Simulation summary

Calculations on P at the coincidence interface of Rh(111) with O-terminated α-quartz SiO2(0001) (most stable site, one solute atom per 0.81 nm², matched at 13:4 surface cells, rotated by 13.9°, SiO2 strained by -1.5% and -1.5%) with r²SCAN (remark: an idealized interface, with no sites tried inside the SiO2; a lower, rearranged form isn't counted) yield a distance from the P solute to the nearest O atom of 1.59 Å, a distance from the P solute to the nearest Rh atom of 2.14 Å, a net atomic charge of the P solute (Bader) of 1.88 e and an atomic volume of the P solute (Voronoi) of 9.9 Å³.